Formula	Space group	System	Functional	Remark	Result
monoclinic Hf3S2Se3Te	Cm	2D form, 1 layer thick	vdW-DF3-opt1	doubtful: it includes the strain energy of another functional's geometry	formation energy -1.3 eV per atom
orthorhombic Fe-Co compound Fe7Co	Pmmm	neutral Va_Co, 32 atoms per supercell	vdW-DF2	-	density of electronic states g(E) within roughly 0.4 eV on either side of the Fermi level 1.016 states/eV per atom; spin polarization ratio near the Fermi energy 10.35 %; net spin magnetisation per cell 68.52 μB; maximum site-projected spin moment 2.550 μB
cubic Y-Ni-Zn compound Y2NiZn(110) surface	Fm-3m	d_slab = 9.7 Å	DFT (LDA)	doubtful: it includes the strain energy of another functional's geometry	specific surface energy 1.4 J/m2
hexagonal Y-Ru-In compound Y6RuIn2	P-62m	-	DFT (r2SCAN)	-	a-axis length 8.544 Å; c 3.963 Å
YbNi2B2C	I4/mmm	(100) surface, 6.9 Å film	DFT (r2SCAN)	-	workfunction 4.0 eV
rhombohedral Pt-Pd-Ni compound PtPdNi2(11-20) surface	R-3m	d_slab = 5.3 Å	hybrid DFT (HSE06)	-	density of electronic states g(E) within roughly 0.2 eV on either side of the Fermi level 0.180 states/eV per atom; spin polarization ratio near the Fermi energy -4.54 %; maximum site-projected spin moment 1.290 μB
Cs3TaO4	I-42m	(100) surface, 12.2 Å film	DFT-PBEsol	-	specific surface energy 0.2 J/m2
triclinic PbBi3Fe3TiO12	P1	neutral Va_O (site 10 of 12), relative to the pure elements, supercell of 40 atoms	vdW-DF-cx	not the ground state; doubtful: it includes the strain energy of another functional's geometry	defect formation enthalpy ΔH_f 3.8 eV